1. trigonal CsHf2As3 (P-3m1): r2SCAN+rVV10 crystal density 7.84 g/cm^3, ΔE vs. competing phases -12 meV/atom, cohesive energy 4.89 eV per atom, Fermi-level density of states 0.20 per eV per atom
2. tetragonal Be2GeSiAs4 (I-4): r2SCAN+rVV10 crystal density 4.53 g/cm^3, ΔE vs. competing phases 0 meV/atom, cohesive energy 3.88 eV per atom
3. orthorhombic Rb2Mo3O10 (Pnma): r2SCAN+U+rVV10 crystal density 4.50 g/cm^3, ΔE vs. competing phases 1 meV/atom
4. tetragonal La2AcNi6B6C3 (I4/mmm): r2SCAN crystal density 7.45 g/cm^3, ΔE vs. competing phases 33 meV/atom, cohesive energy 5.94 eV per atom, Fermi-level density of states 0.35 per eV per atom
5. orthorhombic Al2BiSb (Pmc21): r2SCAN crystal density 5.19 g/cm^3, ΔE vs. competing phases 13 meV/atom, cohesive energy 3.13 eV per atom
6. orthorhombic LaInO3: r2SCAN crystal density 7.12 g/cm^3, ΔE vs. competing phases -31 meV/atom, cohesive energy 5.77 eV per atom
7. cubic CdIn2Se2S2 (F-43m): r2SCAN crystal density 5.35 g/cm^3, ΔE vs. competing phases 24 meV/atom, cohesive energy 3.16 eV per atom
8. orthorhombic ZrPdCuAu (Pmn21): r2SCAN crystal density 11.73 g/cm^3, cohesive energy 4.82 eV per atom, Fermi-level density of states 0.461 per eV per atom
9. ScNb2Al3 (Cmmm): r2SCAN crystal density 4.97 g/cm^3, ΔE vs. competing phases 83 meV/atom, cohesive energy 4.97 eV per atom, Fermi-level density of states 0.56 per eV per atom
10. tetragonal Ta2RuAu (P4/nmm): r2SCAN crystal density 16.35 g/cm^3, ΔE vs. competing phases 48 meV/atom, cohesive energy 6.65 eV per atom, Fermi-level density of states 0.59 per eV per atom
11. tetragonal VAl2Ge (I4/mmm): r2SCAN crystal density 4.98 g/cm^3, ΔE vs. competing phases 98 meV/atom, cohesive energy 4.11 eV per atom, Fermi-level density of states 0.17 per eV per atom
12. monoclinic Cu9Mg2GaSn4Te16 (P2): r2SCAN+rVV10 crystal density 5.79 g/cm^3, ΔE vs. competing phases 31 meV/atom, cohesive energy 3.32 eV per atom, Fermi-level density of states 0.10 per eV per atom
13. hexagonal PaFe3 (P63/mmc): r2SCAN crystal density 11.15 g/cm^3, ΔE vs. competing phases 189 meV/atom, cohesive energy 4.92 eV per atom, Fermi-level density of states 0.86 per eV per atom
14. Pd3AlH (P4/mbm): r2SCAN crystal density 9.49 g/cm^3, ΔE vs. competing phases -9 meV/atom, cohesive energy 4.20 eV per atom, Fermi-level density of states 0.12 per eV per atom
15. 2H-SiC (P63mc): r2SCAN+rVV10 crystal density 3.23 g/cm^3, cohesive energy 6.58 eV per atom [observed: density = 3.2 g/cm³ (2H wurtzite, single crystal, X-ray density, X-ray diffraction); SiC (phase not stated): cohesive energy = 1250 kJ/mol]
16. cubic LiZrIrSi (F-43m): PBEsol crystal density 9.10 g/cm^3, ΔE vs. competing phases 37 meV/atom